Computed values

| Compound | Symmetry | System | Theory | Remark | Result |
|---|---|---|---|---|---|
| orthorhombic MoN | #62 | interstitial Ar atom, most stable site, Ar takes a site of N and pushes that atom out, Ar next to 6 Mo and 9 N, host N displaced off the lattice sites | DFT (r2SCAN) | rough, from a coarse k-mesh | relaxation volume 22.0 Å³ |
| GaN | - | H-Zn pair (H_i–Zn_Ga), in its lowest form at each charge | DD-r²SCAN | not checked against measurements | relaxation volume (charge 0) 6.8 Å³; slope of the formation energy with tensile biaxial strain in the (001) plane (charge 0) -94 meV/%; slope of the formation energy with tensile strain under uniaxial stress along [100] (charge 0) -32 meV/% |
| GaAs | - | Si-Si pair (Si_As–Si_As), in its lowest form at each charge | DD-r²SCAN | - | relaxation volume (charge -1, Fermi level at the valence band top) -1.6 Å³; relaxation volume (charge -1, Fermi level at the conduction band bottom) -19.8 Å³; slope of the formation energy with tensile biaxial strain in the (001) plane (charge -1, Fermi level at the valence band top, minimum over orientations) -9 meV/%; slope of the formation energy with tensile biaxial strain in the (001) plane (charge -1, Fermi level at the valence band top, maximum over orientations) 42 meV/%; slope of the formation energy with tensile strain under uniaxial stress along [110] (charge -1, Fermi level at the valence band top, minimum over orientations) -15 meV/%; slope of the formation energy with tensile strain under uniaxial stress along [110] (charge -1, Fermi level at the valence band top, maximum over orientations) 56 meV/% |
| hexagonal GeO2 | - | Y-P pair (Y_Ge–P_Ge), in its lowest form at each charge | DFT (r2SCAN) | not checked against measurements | relaxation volume (charge 0) 14.9 Å³; slope of the formation energy with tensile biaxial strain in the (001) plane (charge 0) -61 meV/%; slope of the formation energy with tensile strain under uniaxial stress along [100] (charge 0, minimum over orientations) -56 meV/%; slope of the formation energy with tensile strain under uniaxial stress along [100] (charge 0, maximum over orientations) 44 meV/% |
| 4H-SiC | - | C-Ti pair (C_i–Ti_Si), in its lowest form at each charge | hybrid DFT (HSE06) | not checked against measurements | relaxation volume (charge -1, Fermi level at the valence band top) 17.0 Å³; relaxation volume (charge -1, Fermi level at the conduction band bottom) 16.6 Å³; slope of the formation energy with tensile biaxial strain in the (001) plane (charge -1, Fermi level at the valence band top) -569 meV/%; slope of the formation energy with tensile strain under uniaxial stress along [100] (charge -1, Fermi level at the valence band top, minimum over orientations) -288 meV/%; slope of the formation energy with tensile strain under uniaxial stress along [100] (charge -1, Fermi level at the valence band top, maximum over orientations) -98 meV/% |
| HfZrO4 | Pc | Ta on Hf's site next to a vacancy of O, an ordered alloy, in its lowest form at each charge | DFT (r2SCAN) | not checked against measurements | relaxation volume (charge +1, Fermi level at the valence band top) -5.2 Å³; relaxation volume (charge +1, Fermi level at the conduction band bottom) -3.1 Å³; slope of the formation energy with tensile biaxial strain in the (001) plane (charge +1, Fermi level at the valence band top) 52 meV/%; slope of the formation energy with tensile strain under uniaxial stress along [100] (charge +1, Fermi level at the valence band top) -6 meV/% |
| cubic CaF2 | #225 | vacancy-Na pair (Vac_F–Na_Ca), in its lowest form at each charge | hybrid DFT (HSE06) | not checked against measurements | relaxation volume (charge -1, Fermi level at the valence band top) 5.9 Å³; relaxation volume (charge -1, Fermi level at the conduction band bottom) -6.3 Å³ |
| monoclinic HfO2 | - | S-F pair (S_O–F_O), in its lowest form at each charge | DFT (r2SCAN) | the pair may not be bound; not checked against measurements | relaxation volume (charge +3, Fermi level at the valence band top) 7.9 Å³; relaxation volume (charge +3, Fermi level at the conduction band bottom) 10.5 Å³; slope of the formation energy with tensile biaxial strain in the (001) plane (charge +3, Fermi level at the valence band top) -191 meV/%; slope of the formation energy with tensile strain under uniaxial stress along [100] (charge +3, Fermi level at the valence band top) 10 meV/% |
| GaP | - | As replacing Ga, in its lowest form at each charge | DFT (r2SCAN) | not checked against measurements | relaxation volume (charge +1, Fermi level at the valence band top) 6.8 Å³; relaxation volume (charge +1, Fermi level at the conduction band bottom) 3.7 Å³; slope of the formation energy with tensile biaxial strain in the (001) plane (charge +1, Fermi level at the valence band top) -43 meV/%; slope of the formation energy with tensile strain under uniaxial stress along [110] (charge +1, Fermi level at the valence band top) -21 meV/% |
| Si | - | Ni-Ga pair (Ni_i–Ga_Si), in its lowest form at each charge | DFT (r2SCAN) | - | relaxation volume (charge -1, Fermi level at the valence band top) 6.0 Å³; relaxation volume (charge -1, Fermi level at the conduction band bottom) 8.9 Å³; slope of the formation energy with tensile biaxial strain in the (001) plane (charge -1, Fermi level at the valence band top) -46 meV/%; slope of the formation energy with tensile strain under uniaxial stress along [110] (charge -1, Fermi level at the valence band top, minimum over orientations) -27 meV/%; slope of the formation energy with tensile strain under uniaxial stress along [110] (charge -1, Fermi level at the valence band top, maximum over orientations) -16 meV/% |
| θ-Al2O3 | #12 | Mg-F pair (Mg_Al–F_O), in its lowest form at each charge | hybrid DFT (HSE06) | not checked against measurements | relaxation volume (charge 0) 5.7 Å³; slope of the formation energy with tensile biaxial strain in the (001) plane (charge 0) -125 meV/%; slope of the formation energy with tensile strain under uniaxial stress along [100] (charge 0) -24 meV/% |
| cubic Ni3Al | #221 | He bound to the Ni vacancy, He next to 4 Al and 8 Ni | DFT (r2SCAN) | run without spin, though r2SCAN would give the crystal moments; rough, from a coarse k-mesh | relaxation volume 2.0 Å³ |